Simulation summary

TiCuSi2 (space group I4/mmm, #139)
functional: r²SCAN
mean Bader basin volume (Ti): 10.0 Å³
mean Bader basin volume (Cu): 12.2 Å³
mean Bader basin volume (Si): 16.3 Å³

BiNiB3O7 (space group Aem2, #39)
functional: r2SCAN+U
mean Bader basin volume (Bi): 17.9 Å³
mean Bader basin volume (Ni): 8.8 Å³
mean Bader basin volume (B): 1.2 Å³
mean Bader basin volume (O): 11.5 Å³

V2OF5 (space group Pc, #7)
functional: r2SCAN+U
mean Bader basin volume (V): 7.3 Å³
mean Bader basin volume (O): 14.9 Å³
mean Bader basin volume (F): 14.0 Å³

Cs3MnO3 (space group P-1, #2)
functional: r2SCAN+U
mean Bader basin volume (Cs): 33.8 Å³
mean Bader basin volume (Mn): 12.3 Å³
mean Bader basin volume (O): 17.4 Å³

SrRuTaO6 (space group P312, #149)
functional: r²SCAN
mean Bader basin volume (Sr): 17.7 Å³
mean Bader basin volume (Ru): 9.9 Å³
mean Bader basin volume (Ta): 9.1 Å³
mean Bader basin volume (O): 15.1 Å³

Co3Ni (space group Pmm2, #25)
functional: r²SCAN
mean Bader basin volume (Co): 10.5 Å³
mean Bader basin volume (Ni): 10.8 Å³

YAu2Cd (space group Fm-3m)
functional: r²SCAN
mean Bader basin volume (Y): 14.5 Å³
mean Bader basin volume (Au): 25.1 Å³
mean Bader basin volume (Cd): 18.4 Å³

V2FeCoP2 (space group Pmc2_1, #26)
functional: r²SCAN
mean Bader basin volume (V): 9.3 Å³
mean Bader basin volume (Fe): 10.2 Å³
mean Bader basin volume (Co): 10.4 Å³
mean Bader basin volume (P): 14.3 Å³

LaPd2SnSb (space group P4/nmm, #129)
functional: r²SCAN
mean Bader basin volume (La): 23.3 Å³
mean Bader basin volume (Pd): 21.6 Å³
mean Bader basin volume (Sn): 22.6 Å³
mean Bader basin volume (Sb): 24.3 Å³

La3Ni4As4 (space group Immm, #71)
functional: r²SCAN
mean Bader basin volume (La): 21.2 Å³
mean Bader basin volume (Ni): 14.8 Å³
mean Bader basin volume (As): 21.5 Å³

TiGeSi (space group Fdd2)
functional: r²SCAN
mean Bader basin volume (Ti): 10.2 Å³
mean Bader basin volume (Ge): 17.5 Å³
mean Bader basin volume (Si): 17.0 Å³

Mn4Ir2GaSi (space group P-4m2, #115)
functional: r²SCAN
mean Bader basin volume (Mn): 10.6 Å³
mean Bader basin volume (Ir): 19.8 Å³
mean Bader basin volume (Ga): 12.6 Å³
mean Bader basin volume (Si): 12.6 Å³

Ag3In(PO4)2 (space group C2/m, #12)
functional: r²SCAN
mean Bader basin volume (Ag): 18.3 Å³
mean Bader basin volume (In): 11.1 Å³
mean Bader basin volume (P): 2.8 Å³
mean Bader basin volume (O): 13.2 Å³

BaCu (space group R-3m)
functional: r2SCAN+rVV10
mean Bader basin volume (Ba): 45.6 Å³
mean Bader basin volume (Cu): 24.0 Å³

K10SrSn12 (space group I-43m, #217)
functional: r²SCAN
mean Bader basin volume (K): 26.5 Å³
mean Bader basin volume (Sr): 20.1 Å³
mean Bader basin volume (Sn): 50.1 Å³

PdSBr3 (space group C2/c, #15)
functional: r2SCAN+rVV10
mean Bader basin volume (Pd): 14.8 Å³
mean Bader basin volume (S): 25.0 Å³
mean Bader basin volume (Br): 32.3 Å³

Mg3Zr2 (space group R-3m)
functional: r²SCAN
mean Bader basin volume (Mg): 20.0 Å³
mean Bader basin volume (Zr): 28.4 Å³

C8H16MnN6O8 (space group P2_1/c, #14)
functional: r2SCAN+rVV10
mean Bader basin volume (Mn): 10.0 Å³
mean Bader basin volume (C): 8.8 Å³
mean Bader basin volume (O): 17.8 Å³
mean Bader basin volume (N): 19.4 Å³
mean Bader basin volume (H): 2.0 Å³

Y2IrPdSi4 (space group Amm2, #38)
functional: r²SCAN
mean Bader basin volume (Y): 15.3 Å³
mean Bader basin volume (Ir): 25.9 Å³
mean Bader basin volume (Pd): 21.3 Å³
mean Bader basin volume (Si): 16.4 Å³

PdCu5Ge2 (space group Pbam)
functional: r²SCAN
mean Bader basin volume (Pd): 15.7 Å³
mean Bader basin volume (Cu): 11.5 Å³
mean Bader basin volume (Ge): 14.6 Å³

C7H7I2N (space group Pbcn)
functional: r2SCAN+rVV10
mean Bader basin volume (C): 9.5 Å³
mean Bader basin volume (H): 6.5 Å³
mean Bader basin volume (N): 15.9 Å³
mean Bader basin volume (I): 46.0 Å³

ZrRh (space group Cmcm, #63)
functional: r²SCAN
mean Bader basin volume (Zr): 13.6 Å³
mean Bader basin volume (Rh): 22.5 Å³

RbNaMg2As2 (space group P4mm)
functional: r2SCAN+rVV10
mean Bader basin volume (Rb): 30.2 Å³
mean Bader basin volume (Na): 12.4 Å³
mean Bader basin volume (Mg): 6.8 Å³
mean Bader basin volume (As): 51.1 Å³

TlYTe2 (space group R-3m)
functional: r2SCAN+rVV10
mean Bader basin volume (Tl): 31.9 Å³
mean Bader basin volume (Y): 16.6 Å³
mean Bader basin volume (Te): 44.0 Å³

Ba2Pd3ZnSb4 (space group P-4m2, #115)
functional: r2SCAN+rVV10
mean Bader basin volume (Ba): 26.0 Å³
mean Bader basin volume (Pd): 22.3 Å³
mean Bader basin volume (Zn): 17.1 Å³
mean Bader basin volume (Sb): 27.0 Å³

Hf2In5 (space group P4/mbm)
functional: r²SCAN
mean Bader basin volume (Hf): 17.6 Å³
mean Bader basin volume (In): 25.5 Å³

AgAu10Ga2 (space group Fmmm, #69)
functional: r²SCAN
mean Bader basin volume (Ag): 19.8 Å³
mean Bader basin volume (Au): 20.4 Å³
mean Bader basin volume (Ga): 11.0 Å³

Y2FeNiAl4 (space group Amm2, #38)
functional: r²SCAN
mean Bader basin volume (Y): 16.2 Å³
mean Bader basin volume (Fe): 26.8 Å³
mean Bader basin volume (Ni): 26.6 Å³
mean Bader basin volume (Al): 14.7 Å³

Sr2SeO5 (space group I4mm, #107)
functional: r²SCAN
mean Bader basin volume (Sr): 17.3 Å³
mean Bader basin volume (Se): 7.9 Å³
mean Bader basin volume (O): 15.0 Å³

Sc3CoGe2 (space group Pnma, #62)
functional: r²SCAN
mean Bader basin volume (Sc): 12.1 Å³
mean Bader basin volume (Co): 17.9 Å³
mean Bader basin volume (Ge): 28.0 Å³

SrCaSn6 (space group P-6m2, #187)
functional: r²SCAN
mean Bader basin volume (Sr): 19.8 Å³
mean Bader basin volume (Ca): 15.8 Å³
mean Bader basin volume (Sn): 32.1 Å³

Sr2AuO3 (space group Immm, #71)
functional: r²SCAN
mean Bader basin volume (Sr): 16.8 Å³
mean Bader basin volume (Au): 19.1 Å³
mean Bader basin volume (O): 14.5 Å³